Relaxed structures from a DFT study of these cases:
- tetrakis(dimethylamido)hafnium adsorbed on a full inhibitor layer of octylphosphonic acid (bound by OctPO3H2 + NH2* → PC8H18O3* + NH3; 4.3 per nm²) on amorphous Si3N4 with 4.3 NH2 and 4.3 NH per nm²
- the reaction [C8H17O3P]H* + Hf(NMe2)4 → [C8H17O3P]Hf(NMe2)3* + HNMe2 (Hf(NMe2)4 = tetrakis(dimethylamido)hafnium) at a full inhibitor layer of octylphosphonic acid (bound by OctPO3H2 + NH2* → PC8H18O3* + NH3; 4.3 per nm²) on amorphous Si3N4 with 4.3 NH2 and 4.3 NH per nm²
- the reaction N-H* + Hf(NMe2)4 → N-Hf(NMe2)3* + HNMe2 (Hf(NMe2)4 = tetrakis(dimethylamido)hafnium) at a full inhibitor layer of octylphosphonic acid (bound by OctPO3H2 + NH2* → PC8H18O3* + NH3; 4.3 per nm²) on amorphous Si3N4 with 4.3 NH2 and 4.3 NH per nm²
- tetrakis(dimethylamido)hafnium adsorbed on a full inhibitor layer of octylphosphonic acid (bound by OctPO3H2 + NH2* → PC8H18O3* + NH3; 4.3 per nm²), less one molecule per cell, on amorphous Si3N4 with 4.3 NH2 and 4.3 NH per nm²
- the reaction [C8H17O3P]H* + Hf(NMe2)4 → [C8H17O3P]Hf(NMe2)3* + HNMe2 (Hf(NMe2)4 = tetrakis(dimethylamido)hafnium) at a full inhibitor layer of octylphosphonic acid (bound by OctPO3H2 + NH2* → PC8H18O3* + NH3; 4.3 per nm²), less one molecule per cell, on amorphous Si3N4 with 4.3 NH2 and 4.3 NH per nm²
- the reaction N-H* + Hf(NMe2)4 → N-Hf(NMe2)3* + HNMe2 (Hf(NMe2)4 = tetrakis(dimethylamido)hafnium) at a full inhibitor layer of octylphosphonic acid (bound by OctPO3H2 + NH2* → PC8H18O3* + NH3; 4.3 per nm²), less one molecule per cell, on amorphous Si3N4 with 4.3 NH2 and 4.3 NH per nm²

They can include metastable forms and reference structures, such as a clean host or a free molecule. Learned potentials proposed many of the starting structures, and made any amorphous part.

A slab (C48H132HfN45O15P5Si31), relaxed in r2SCAN+rVV10 with the first 39 atoms held:
277
Lattice="10.7284 0 0 0.5929 10.8538 0 0 0 37.5" pbc="T T F"
H 2.188 4.547 6
H 5.754 2.33 6.18
H 10.494 4.261 6.169
H 3.997 7.335 6.398
H 6.981 8.052 6.418
H 3.483 2.948 6.589
H 6.258 10.457 6.727
H 5.228 4.859 6.786
Si 1.007 4.577 6.898
H 1.956 8.568 7.009
H 10.335 1.802 7.178
N 3.734 6.919 7.282
Si 5.192 1.868 7.478
N 3.711 2.662 7.536
N 8.811 6.255 7.483
H 2.967 10.382 7.474
N 5.474 0.144 7.553
H 8.732 0.884 7.606
H 11.187 8.916 7.608
N 0.959 6.191 7.706
Si 7.428 7.49 7.714
N 8.138 0.096 7.828
Si 4.791 5.75 7.882
Si 2.231 7.385 7.867
N 10.335 8.554 8.019
N 1.193 3.546 8.275
Si 10.277 6.88 8.401
N 3.258 10.443 8.433
Si 10.619 2.415 8.501
N 6.178 6.616 8.522
Si 6.697 0.455 8.707
N 6.376 2.136 8.839
Si 2.889 3.427 8.774
Si 9.291 9.658 8.783
Si 8.696 4.95 8.914
N 7.897 8.588 8.904
N 9.094 3.269 8.985
N 3.942 4.813 9.137
N 2.371 7.853 9.543
Si 2.26 0.794 9.618
N 0.54 1.147 9.561
Si 3.486 9.254 9.621
N 9.796 5.964 9.794
Si 7.483 3.039 9.865
N 7.275 4.749 9.89
N 3.076 2.262 10.001
N 4.98 8.645 10.024
Si 6.637 8.919 10.034
Si 6.418 6.203 10.216
N 7.099 10.53 10.332
N 9.632 10.552 10.308
Si 3.94 5.066 10.833
N 3.39 10.534 10.809
Si 10.499 0.316 10.892
Si 1.975 7.029 11.071
N 7.021 7.599 11.105
N 2.293 5.318 11.229
N 5 6.287 11.209
N 7.751 2.529 11.528
Si 10.016 5.756 11.465
Si 8.409 10.349 11.5
Si 3.656 2.455 11.632
Si 4.711 7.927 11.63
N 0.927 9.714 11.599
N 4.655 3.791 11.676
N 0.39 7.062 11.723
N 10.516 4.139 11.86
N 4.746 1.241 12.142
N 3.019 7.965 12.118
Si 4.385 10.701 12.243
N 10.467 1.384 12.279
Si 9.423 2.791 12.321
Si 10.611 8.57 12.318
N 8.962 8.869 12.331
Si 1.452 4.267 12.355
N 8.733 6.067 12.546
Si 7.912 7.535 12.538
Si 6.424 1.738 12.589
N 2.193 2.712 12.571
H 4.778 4.152 12.637
N 5.235 9.259 12.628
Si 2.185 9.374 12.705
N 7.375 0.367 12.873
Si 1.274 1.401 13.227
H 8.44 5.387 13.241
N 2.905 10.824 13.265
H 5.331 9.107 13.633
O 1.527 5.066 13.819
N 0.89 8.685 13.841
H 7.936 10.765 13.775
O 9.121 3.13 13.877
O 7.092 7.62 13.943
O 6.142 2.47 14.036
O 4.088 5.188 14.013
H 1.105 7.793 14.278
H 0.657 9.379 14.626
O 0.834 1.652 14.794
P 2.82 5.156 14.778
O 7.566 4.607 14.944
O 3.841 1.882 14.982
H 2.929 7.469 15.175
P 5.34 1.808 15.276
P 8.744 3.638 15.324
H 3.149 3.104 15.431
H 10.094 5.612 15.366
O 5.829 0.393 15.458
P 6.899 7.91 15.491
O 5.67 8.876 15.535
H 7.236 5.344 15.556
H 8.438 9.757 15.582
H 5.915 9.897 15.552
H 3.021 0.768 15.68
O 2.67 3.961 15.768
C 2.582 6.624 15.78
O 11.26 10.356 15.867
P 0.885 0.638 16.039
H 0.249 4.211 15.973
C 10.011 4.719 15.996
H 1.525 6.766 16.022
H 9.201 8.233 16.049
O 2.366 0.145 16.142
C 8.289 8.83 16.142
O 8.501 2.499 16.222
O 6.68 6.631 16.217
H 5.4 3.894 16.328
C 5.62 2.879 16.677
H 4.449 6.295 16.796
H 6.673 2.831 16.939
C 3.42 6.561 17.058
H 1.04 2.643 17.213
H 3.825 8.671 17.2
C 9.62 5.084 17.44
C 0.604 1.671 17.471
H 8.606 5.503 17.463
H 10.578 7.015 17.515
H 8.227 0.28 17.624
H 10.256 1.815 17.589
H 3.687 2.483 17.571
C 7.98 9.155 17.615
H 3.038 5.756 17.693
H 6.944 9.504 17.694
C 3.439 7.87 17.836
C 4.735 2.534 17.877
H 9.588 4.165 18.034
H 0.876 5.68 18.016
C 10.582 6.073 18.081
H 2.418 8.161 18.115
H 8.034 8.23 18.201
H 9.926 9.892 18.182
C 8.881 10.219 18.225
H 4.999 1.542 18.267
H 2.31 0.835 18.489
H 4.786 4.579 18.513
C 1.291 1.144 18.734
H 5.309 7.404 18.765
C 4.881 3.589 18.971
H 0.783 0.246 19.1
H 7.044 3.519 19.076
C 4.307 7.725 19.079
H 4.892 9.783 19.348
H 1.731 3.141 19.369
C 10.263 6.383 19.539
H 11.131 8.346 19.488
H 9.22 6.717 19.627
H 6.843 0.012 19.683
H 4.05 3.5 19.679
H 3.916 6.908 19.701
C 8.472 10.498 19.666
C 1.357 2.211 19.821
C 6.184 3.533 19.756
H 8.757 1.603 19.871
C 4.434 8.977 19.937
H 1.502 7.094 20.032
H 10.341 5.463 20.133
H 6.423 5.638 20.122
C 0.464 7.444 20.112
H 0.353 2.44 20.199
H 3.437 9.337 20.222
H 8.463 9.554 20.229
H 9.816 0.279 20.325
H 6.225 2.593 20.323
C 8.782 0.634 20.388
H 3.256 1.541 20.549
C 6.308 4.717 20.708
H 6.261 8.352 20.874
C 2.282 1.827 20.968
H 8.393 4.427 21.153
C 5.269 8.71 21.183
H 5.368 4.834 21.264
H 2.631 3.897 21.447
H 1.086 9.766 21.404
H 1.905 0.93 21.475
H 5.868 10.744 21.543
C 10.907 7.825 21.556
H 9.872 8.18 21.647
C 7.454 4.594 21.698
H 4.82 7.88 21.747
C 8.419 0.817 21.855
H 7.419 1.264 21.939
C 2.485 2.948 21.981
H 7.861 6.682 21.983
H 2.155 8.526 22.024
C 1.125 8.9 22.075
C 5.445 9.905 22.109
H 9.51 2.644 22.174
H 10.981 6.937 22.196
H 4.585 2.613 22.29
H 7.302 3.699 22.315
H 8.933 10.683 22.326
H 4.462 10.244 22.46
H 10.409 1.194 22.574
C 9.417 1.657 22.64
H 1.573 3.078 22.579
C 7.605 5.812 22.599
C 3.677 2.715 22.9
H 7.307 9.196 22.961
H 6.635 6.045 23.058
H 9.613 5.325 23.26
C 6.342 9.586 23.299
H 3.56 1.757 23.423
H 3.988 4.781 23.386
C 0.805 9.328 23.497
H 10.522 9.733 23.57
C 8.651 5.622 23.688
C 3.875 3.828 23.918
H 5.893 8.823 23.94
H 1.498 10.09 23.863
H 6.539 10.469 23.912
H 2.713 6.913 24.004
C 9.022 1.816 24.102
H 8.015 2.231 24.192
H 5.998 3.544 24.231
H 0.867 8.477 24.179
H 8.808 6.54 24.258
H 8.349 4.838 24.388
H 2.967 3.928 24.525
H 9.027 0.85 24.617
H 9.704 2.482 24.635
H 3.612 8.327 24.572
H 1.684 1.399 24.807
C 5.079 3.599 24.819
C 3.24 7.343 24.871
H 3.868 0.067 25.141
H 4.108 6.697 25.072
H 4.982 2.659 25.369
H 5.201 4.402 25.55
H 1.178 5.77 25.547
H 9.995 7.874 25.779
H 8.928 9.285 25.805
C 1.519 1.209 25.881
N 2.368 7.457 26.017
H 0.441 1.204 26.05
C 4.133 10.793 26.184
N 2.69 10.814 26.307
H 1.95 2.065 26.426
C 1.763 6.194 26.379
C 9.555 8.631 26.432
H 4.543 9.837 26.536
H 2.51 5.44 26.673
H 4.015 0.732 26.782
H 8.881 8.118 27.136
Hf 1.879 9.124 27.077
N 10.587 9.373 27.118
H 1.074 6.32 27.223
H 8.82 0.24 27.493
C 10.028 10.354 28.028
H 10.229 0.048 28.548
H 9.392 9.891 28.797
N 2.595 9.015 28.99
H 2.497 6.918 29.115
H 2.258 0.233 29.214
C 2.763 7.783 29.729
C 2.95 10.165 29.793
H 3.805 7.643 30.056
H 3.991 10.106 30.148
H 2.134 7.756 30.632
H 2.311 10.257 30.686

A slab (C48H132HfN45O15P5Si31), relaxed in r2SCAN+rVV10 with the first 39 atoms held:
277
Lattice="10.7284 0 0 0.5929 10.8538 0 0 0 37.5" pbc="T T F"
H 2.188 4.547 6
H 5.754 2.33 6.18
H 10.494 4.261 6.169
H 3.997 7.335 6.398
H 6.981 8.052 6.418
H 3.483 2.948 6.589
H 6.258 10.457 6.727
H 5.228 4.859 6.786
Si 1.007 4.577 6.898
H 1.956 8.568 7.009
H 10.335 1.802 7.178
N 3.734 6.919 7.282
Si 5.192 1.868 7.478
N 3.711 2.662 7.536
N 8.811 6.255 7.483
H 2.967 10.382 7.474
N 5.474 0.144 7.553
H 8.732 0.884 7.606
H 11.187 8.916 7.608
N 0.959 6.191 7.706
Si 7.428 7.49 7.714
N 8.138 0.096 7.828
Si 4.791 5.75 7.882
Si 2.231 7.385 7.867
N 10.335 8.554 8.019
N 1.193 3.546 8.275
Si 10.277 6.88 8.401
N 3.258 10.443 8.433
Si 10.619 2.415 8.501
N 6.178 6.616 8.522
Si 6.697 0.455 8.707
N 6.376 2.136 8.839
Si 2.889 3.427 8.774
Si 9.291 9.658 8.783
Si 8.696 4.95 8.914
N 7.897 8.588 8.904
N 9.094 3.269 8.985
N 3.942 4.813 9.137
N 2.371 7.853 9.543
Si 2.261 0.794 9.618
N 0.541 1.146 9.56
Si 3.487 9.254 9.622
N 9.794 5.966 9.794
Si 7.482 3.039 9.865
N 7.275 4.749 9.891
N 3.078 2.261 10
N 4.981 8.645 10.025
Si 6.638 8.919 10.036
Si 6.419 6.203 10.217
N 7.1 10.531 10.333
N 9.633 10.55 10.307
Si 3.941 5.066 10.832
N 3.392 10.535 10.808
Si 10.5 0.315 10.89
Si 1.976 7.029 11.071
N 7.019 7.6 11.11
N 2.294 5.317 11.227
N 5.001 6.286 11.21
N 7.75 2.528 11.528
Si 10.014 5.758 11.465
Si 8.411 10.348 11.5
Si 3.658 2.454 11.63
Si 4.713 7.927 11.631
N 0.929 9.713 11.6
N 4.657 3.79 11.674
N 0.391 7.061 11.723
N 10.515 4.138 11.852
N 4.747 1.241 12.143
N 3.019 7.965 12.118
Si 4.385 10.701 12.244
N 10.466 1.384 12.275
Si 9.422 2.791 12.317
Si 1.45 4.264 12.348
Si 10.613 8.569 12.318
N 8.964 8.869 12.329
N 8.733 6.07 12.549
Si 7.913 7.538 12.544
Si 6.425 1.736 12.592
N 2.194 2.71 12.567
H 4.779 4.15 12.635
N 5.234 9.258 12.63
Si 2.187 9.373 12.706
N 7.375 0.363 12.873
Si 1.274 1.4 13.221
H 8.44 5.388 13.243
N 2.906 10.824 13.264
H 5.333 9.109 13.635
O 1.522 5.058 13.813
N 0.891 8.686 13.843
H 7.957 10.77 13.78
O 9.126 3.135 13.872
O 6.145 2.465 14.04
O 4.083 5.178 14.011
O 7.103 7.637 13.955
H 1.107 7.795 14.282
H 0.653 9.381 14.624
O 0.832 1.655 14.785
P 2.814 5.138 14.773
O 7.568 4.61 14.934
O 3.852 1.867 14.999
H 2.911 7.449 15.191
P 5.353 1.807 15.29
P 8.749 3.646 15.318
H 3.153 3.082 15.425
H 10.084 5.632 15.366
O 5.852 0.397 15.484
H 7.231 5.343 15.548
P 6.898 7.908 15.507
O 5.676 8.881 15.556
H 5.928 9.901 15.574
H 3.015 0.755 15.688
H 8.433 9.754 15.653
O 2.661 3.937 15.754
C 2.568 6.595 15.786
O 11.241 10.368 15.861
P 0.873 0.644 16.032
H 0.253 4.234 15.957
C 10.012 4.735 15.99
H 1.509 6.728 16.027
O 2.349 0.137 16.139
H 9.205 8.216 16.058
O 8.512 2.506 16.217
O 6.665 6.621 16.212
C 8.292 8.807 16.181
H 5.417 3.909 16.31
C 5.636 2.9 16.675
H 4.439 6.291 16.798
H 6.691 2.855 16.934
C 3.404 6.524 17.064
H 0.998 2.672 17.168
H 3.736 8.642 17.234
C 9.624 5.08 17.438
C 0.597 1.693 17.453
H 8.611 5.502 17.468
H 10.249 1.808 17.595
H 3.706 2.562 17.591
H 10.568 7.02 17.593
H 8.261 0.195 17.749
H 3.042 5.696 17.682
C 8.001 9.079 17.669
H 6.971 9.44 17.773
C 4.758 2.582 17.886
C 3.379 7.82 17.86
H 9.587 4.15 18.015
H 0.882 5.67 18.022
C 10.585 6.051 18.112
H 2.348 8.07 18.142
H 8.049 8.131 18.219
H 9.973 9.777 18.195
H 4.997 1.584 18.276
C 8.931 10.104 18.301
H 2.352 0.929 18.439
H 4.923 4.626 18.515
C 1.331 1.21 18.704
H 5.268 7.435 18.794
C 4.945 3.634 18.979
H 0.864 0.301 19.097
C 4.248 7.701 19.104
H 7.101 3.484 19.153
H 1.745 3.223 19.315
H 4.672 9.796 19.353
C 10.266 6.269 19.586
H 4.092 3.601 19.665
H 9.218 6.579 19.694
H 3.895 6.862 19.72
H 11.074 8.26 19.73
C 1.39 2.29 19.777
C 6.219 3.508 19.805
C 8.598 10.324 19.774
H 8.858 1.438 19.946
H 7.557 10.662 19.867
C 4.295 8.959 19.956
H 10.355 5.311 20.115
H 1.49 6.993 20.135
H 0.387 2.504 20.166
H 6.483 5.597 20.243
H 9.966 0.132 20.321
H 6.21 2.551 20.345
C 0.442 7.299 20.252
H 3.277 9.24 20.258
H 8.652 9.363 20.306
C 8.931 0.468 20.455
H 3.307 1.653 20.472
C 6.339 4.66 20.796
C 2.333 1.911 20.907
H 6.185 8.513 20.878
C 5.168 8.786 21.192
H 8.413 4.378 21.307
H 5.384 4.773 21.328
H 1.981 0.993 21.393
H 4.978 0.023 21.474
H 2.716 3.961 21.456
C 10.864 7.494 21.729
C 7.45 4.499 21.821
H 9.808 7.771 21.847
H 4.8 7.935 21.783
C 8.675 0.651 21.945
H 0.901 9.498 21.866
C 2.534 2.999 21.955
H 7.667 1.057 22.106
H 9.708 2.528 22.114
C 5.231 10.023 22.074
H 7.786 6.581 22.22
H 4.617 2.592 22.282
H 10.983 6.538 22.254
H 2.056 8.262 22.331
H 10.705 1.128 22.45
H 7.292 3.571 22.386
C 0.999 8.548 22.408
H 4.218 10.278 22.409
H 9.278 10.523 22.436
H 1.615 3.13 22.539
C 9.707 1.552 22.613
C 7.54 5.675 22.786
C 3.7 2.683 22.882
H 7.156 9.571 22.948
H 6.549 5.857 23.223
H 3.545 1.697 23.334
C 6.148 9.844 23.273
H 4.108 4.692 23.538
H 9.53 5.175 23.489
C 8.557 5.46 23.898
C 0.619 8.747 23.868
H 5.793 9.048 23.936
H 6.232 10.758 23.869
C 3.931 3.706 23.984
H 10.293 9.021 23.962
C 9.475 1.743 24.104
H 8.479 2.153 24.294
H 6.023 3.241 24.293
H 1.209 9.537 24.338
H 4.361 7.119 24.38
H 0.77 7.828 24.442
H 10.204 2.429 24.541
H 8.701 6.363 24.497
H 9.546 0.793 24.639
H 3.019 3.806 24.586
H 8.238 4.659 24.57
C 5.102 3.32 24.877
H 3.827 10.691 25.043
H 3.256 8.321 25.071
H 8.386 10.15 25.053
H 4.93 2.348 25.348
C 3.906 7.479 25.318
H 2.794 1.474 25.549
H 1.634 0.151 25.738
H 5.273 4.049 25.67
H 3.268 6.662 25.694
C 2.701 0.41 25.815
H 6.308 6.361 25.757
H 7.857 8.627 25.775
C 8.16 9.652 26.007
H 7.117 1.443 26.146
N 4.907 7.866 26.281
C 5.772 6.758 26.634
H 9.1 9.608 26.58
N 7.122 10.345 26.736
N 3.229 0.131 27.132
C 6.916 0.851 27.051
H 5.211 5.925 27.085
Hf 5.31 9.597 27.284
H 6.529 7.069 27.366
H 6.123 1.361 27.608
H 7.828 0.879 27.666
H 2.704 1.995 27.979
C 2.566 0.915 28.148
H 1.482 0.728 28.161
H 2.964 0.674 29.135
H 3.661 8.198 29.17
N 5.507 9.205 29.265
H 7.356 10.089 29.684
C 4.459 8.421 29.887
C 6.582 9.503 30.183
H 4.834 7.459 30.269
H 7.052 8.587 30.574
H 3.999 8.953 30.733
H 6.226 10.076 31.052

A slab (C48H132HfN45O15P5Si31), relaxed in r2SCAN+rVV10 with the first 39 atoms held:
277
Lattice="10.7284 0 0 0.5929 10.8538 0 0 0 37.5" pbc="T T F"
H 2.188 4.547 6
H 5.754 2.33 6.18
H 10.494 4.261 6.169
H 3.997 7.335 6.398
H 6.981 8.052 6.418
H 3.483 2.948 6.589
H 6.258 10.457 6.727
H 5.228 4.859 6.786
Si 1.007 4.577 6.898
H 1.956 8.568 7.009
H 10.335 1.802 7.178
N 3.734 6.919 7.282
Si 5.192 1.868 7.478
N 3.711 2.662 7.536
N 8.811 6.255 7.483
H 2.967 10.382 7.474
N 5.474 0.144 7.553
H 8.732 0.884 7.606
H 11.187 8.916 7.608
N 0.959 6.191 7.706
Si 7.428 7.49 7.714
N 8.138 0.096 7.828
Si 4.791 5.75 7.882
Si 2.231 7.385 7.867
N 10.335 8.554 8.019
N 1.193 3.546 8.275
Si 10.277 6.88 8.401
N 3.258 10.443 8.433
Si 10.619 2.415 8.501
N 6.178 6.616 8.522
Si 6.697 0.455 8.707
N 6.376 2.136 8.839
Si 2.889 3.427 8.774
Si 9.291 9.658 8.783
Si 8.696 4.95 8.914
N 7.897 8.588 8.904
N 9.094 3.269 8.985
N 3.942 4.813 9.137
N 2.371 7.853 9.543
Si 2.26 0.794 9.619
N 0.539 1.147 9.562
Si 3.486 9.254 9.621
N 9.796 5.964 9.794
Si 7.483 3.039 9.865
N 7.274 4.749 9.89
N 3.075 2.262 10.001
N 4.98 8.645 10.022
Si 6.636 8.919 10.034
Si 6.418 6.203 10.216
N 7.098 10.53 10.332
N 9.632 10.553 10.307
Si 3.94 5.066 10.833
N 3.39 10.534 10.808
Si 10.499 0.317 10.894
Si 1.976 7.029 11.072
N 7.02 7.599 11.104
N 2.293 5.317 11.227
N 5 6.287 11.208
N 7.751 2.528 11.528
Si 10.016 5.756 11.465
Si 8.409 10.349 11.5
Si 3.655 2.455 11.632
Si 4.711 7.928 11.63
N 0.927 9.713 11.599
N 4.654 3.791 11.675
N 0.39 7.062 11.723
N 10.516 4.139 11.861
N 4.746 1.241 12.14
N 3.019 7.965 12.118
Si 4.384 10.701 12.243
N 10.467 1.384 12.28
Si 9.422 2.791 12.323
Si 10.612 8.57 12.319
N 8.961 8.868 12.33
Si 1.452 4.268 12.355
N 8.732 6.067 12.544
Si 7.912 7.535 12.537
Si 6.425 1.739 12.588
N 2.192 2.712 12.57
H 4.777 4.152 12.637
N 5.235 9.259 12.626
Si 2.186 9.375 12.706
N 7.374 0.366 12.873
Si 1.275 1.401 13.229
H 8.444 5.389 13.244
N 2.906 10.824 13.264
H 5.331 9.107 13.631
O 1.53 5.068 13.817
N 0.891 8.686 13.843
H 7.929 10.762 13.773
O 9.121 3.13 13.879
O 7.091 7.621 13.942
O 6.139 2.471 14.034
O 4.091 5.184 14.009
H 1.109 7.795 14.282
H 0.656 9.38 14.626
O 0.835 1.651 14.796
P 2.824 5.154 14.775
O 7.567 4.61 14.942
O 3.838 1.878 14.978
H 2.944 7.466 15.183
P 5.337 1.805 15.272
P 8.746 3.644 15.325
O 5.827 0.389 15.449
H 3.149 3.098 15.425
H 10.104 5.613 15.352
P 6.89 7.908 15.489
O 5.661 8.874 15.527
H 5.907 9.894 15.546
H 7.23 5.346 15.553
H 8.443 9.747 15.583
H 3.02 0.762 15.678
O 2.67 3.956 15.762
C 2.592 6.619 15.783
O 11.256 10.358 15.872
P 0.886 0.637 16.043
H 0.25 4.215 15.976
C 10.015 4.727 15.991
H 1.534 6.765 16.024
O 2.366 0.139 16.14
H 9.185 8.219 16.076
C 8.276 8.827 16.149
O 8.506 2.507 16.228
O 6.668 6.628 16.211
H 5.398 3.889 16.326
C 5.617 2.873 16.674
H 4.454 6.272 16.799
H 6.671 2.824 16.935
C 3.426 6.54 17.062
H 1.069 2.637 17.22
H 3.844 8.647 17.23
C 9.62 5.109 17.429
H 8.612 5.544 17.442
C 0.616 1.673 17.476
H 10.615 7.024 17.499
H 8.291 0.247 17.648
H 10.27 1.834 17.591
H 3.683 2.492 17.573
C 7.947 9.166 17.613
H 3.04 5.73 17.688
H 6.929 9.567 17.665
C 4.733 2.528 17.874
C 3.45 7.84 17.856
H 9.57 4.195 18.03
H 0.878 5.673 18.03
C 10.592 6.087 18.074
H 2.43 8.133 18.133
H 7.941 8.24 18.199
H 9.914 9.805 18.226
C 8.886 10.183 18.246
H 4.987 1.531 18.255
H 2.306 0.806 18.496
H 4.817 4.568 18.526
C 1.291 1.13 18.74
H 5.314 7.353 18.787
C 4.899 3.573 18.976
H 0.766 0.239 19.1
H 7.061 3.459 19.064
C 4.311 7.675 19.1
H 1.744 3.122 19.385
H 4.904 9.727 19.4
C 10.253 6.415 19.523
H 0.49 8.337 19.504
H 9.224 6.796 19.584
H 6.853 0.051 19.672
H 4.071 3.491 19.688
H 3.913 6.851 19.709
C 8.458 10.479 19.679
C 1.371 2.19 19.833
C 6.206 3.489 19.751
H 8.844 1.531 19.913
C 4.439 8.914 19.975
H 10.273 5.494 20.12
H 6.493 5.586 20.124
H 1.506 7.032 20.086
C 0.484 7.433 20.127
H 0.372 2.419 20.223
H 8.382 9.535 20.236
H 6.233 2.545 20.313
H 3.443 9.275 20.262
H 9.821 0.149 20.38
C 8.806 0.56 20.425
H 3.278 1.518 20.539
C 6.365 4.665 20.707
H 6.253 8.252 20.913
C 2.306 1.795 20.969
H 8.446 4.314 21.121
C 5.269 8.629 21.222
H 5.434 4.798 21.276
H 1.935 0.89 21.468
H 2.639 3.862 21.475
H 1.177 9.713 21.494
C 10.886 7.821 21.56
H 9.871 8.24 21.605
H 5.908 10.65 21.582
C 7.521 4.509 21.68
H 4.803 7.808 21.785
C 8.427 0.757 21.885
H 7.441 1.237 21.953
C 2.513 2.903 21.997
H 8.001 6.581 21.961
H 2.149 8.4 22.129
C 1.139 8.829 22.144
C 5.466 9.821 22.148
H 9.552 2.559 22.228
H 10.871 6.925 22.192
H 4.624 2.602 22.264
H 7.352 3.618 22.298
H 8.901 10.627 22.357
H 4.489 10.18 22.495
H 10.424 1.088 22.609
H 1.61 3.014 22.612
C 7.722 5.72 22.579
C 9.44 1.568 22.681
C 3.724 2.671 22.891
H 6.766 5.984 23.05
H 7.308 9.068 23.006
H 9.718 5.153 23.217
C 6.352 9.483 23.34
H 3.635 1.699 23.391
H 3.995 4.733 23.429
C 0.774 9.24 23.56
H 10.503 9.681 23.597
C 8.774 5.49 23.655
C 3.92 3.762 23.934
H 5.879 8.734 23.982
H 1.476 9.971 23.972
H 6.569 10.363 23.952
C 9.047 1.713 24.145
H 2.685 6.799 24.136
H 8.047 2.143 24.241
H 6.058 3.528 24.186
H 8.976 6.404 24.219
H 0.771 8.373 24.226
H 8.45 4.722 24.361
H 3.398 8.368 24.543
H 9.035 0.738 24.641
H 3.027 3.821 24.567
H 9.74 2.358 24.689
C 5.152 3.538 24.799
H 1.87 1.297 24.86
C 3.205 7.362 24.928
H 4.177 6.866 25.085
H 3.964 0.01 25.218
H 5.095 2.578 25.32
H 5.27 4.322 25.55
H 8.903 9.112 25.646
C 1.651 1.114 25.925
H 9.863 7.65 25.925
H 0.565 1.121 26.038
H 1.582 5.485 25.976
N 2.429 7.417 26.146
C 4.237 10.681 26.255
C 9.458 8.541 26.407
N 2.795 10.711 26.376
H 2.059 1.968 26.488
H 4.637 9.701 26.541
C 2.175 6.094 26.677
H 4.132 0.584 26.889
H 3.109 5.544 26.874
H 8.934 0.341 27.048
N 10.524 9.316 26.993
Hf 1.802 9.095 27.127
H 8.729 8.216 27.164
H 1.622 6.153 27.618
C 10.04 10.481 27.71
H 10.28 0.166 28.185
H 9.339 10.207 28.513
H 4.26 9.115 28.852
N 2.193 8.813 29.113
C 3.535 8.913 29.646
H 10.951 8.457 29.736
H 3.845 7.982 30.144
C 1.23 8.526 30.153
H 3.625 9.725 30.385
H 1.45 7.574 30.66
H 1.222 9.308 30.929
